First-principles data

We ran MVS on FeSCl (space group C2/m, #12) and found that its net moment is 1.21 μB per atom.